{"formula": "fluorinated monoclinic HfO2(001), with 7.6 bridging F per nm²", "case": "surface Hf atom (bonded to 4 O and 2 F, and to C of the adsorbate; 1.0 Å below the adsorbate-free surface's top heavy atom) beside intact adsorbed Ru(EtCp)2, coverage 0.95 per nm²", "xc": "HSE06 ΔSCF on r²SCAN+rVV10 geometries", "remark": "its lab check passed, but had no case like this; one of several forms of this termination; the surface is metastable, as it has a lower form; its calibration, in a metal, may not carry over; less sure, as electrons probably drifted into a level that the hole pulls down; less sure for a transition metal in a compound", "Hf 4f7/2 BE (vs. E_vac of the adsorbate-free surface, one-point calibration to experiment) [eV]": 22.64}